r2SCAN+U run on triclinic CrLa2CaO6 (P-1) finished: net spin moment = 0.00 μ_B/atom
r2SCAN+rVV10 run on monoclinic C16H12FeN6S4 (P21/c) finished: principal EFG component V_zz at the Fe site = -9.46 ×10²¹ V/m², EFG asymmetry (Fe) = 0.57
r2SCAN run on hexagonal Pt2Ge3 (P63/mmc) finished: interband contribution to ε_2 at 3 eV = 15, interband contribution to ε_2 at 5 eV = 7.7
r2SCAN run on tetragonal Au9AgMg2 (P4/mmm) finished: principal EFG component V_zz at the Mg site = -0.03 ×10²¹ V/m², principal EFG component V_zz at the Ag site = 0.48 ×10²¹ V/m², EFG asymmetry (Ag) = 0.00
r2SCAN run on monoclinic Al7Ir4La3 (C2/m) finished: enthalpy of formation = -0.82 eV per atom
r2SCAN+U run on Co(VO)2(PO4)2 (P21/c) finished: per-atom electron population of the occupied Co(3d) states = 7.1, occupied Co 3d band center relative to the valence band maximum = -3.16 eV, per-atom electron population of the occupied V(3d) states = 3.0, occupied V 3d band center relative to the valence band maximum = -3.49 eV, per-atom electron population of the occupied P(3p) states = 1.0, occupied P 3p band center relative to the valence band maximum = -6.42 eV
r2SCAN+U+rVV10 shifted to the HSE06 gap run on monoclinic GaFe2Cl8 (Cm) finished: computed energy difference ΔE (absorption onset minus band gap) = 0.18 eV, direct absorption onset at α = 10 μm⁻¹ = 1.55 eV, absorption coefficient at 589 nm from direct transitions = 0.00 per μm, ideal solar cell efficiency for a 0.5 μm thick absorber with direct absorption only = 17.3 %
r2SCAN run on orthorhombic RhRuMg2As2 (Ibam) finished: average volume per atom = 16.9 Å^3/atom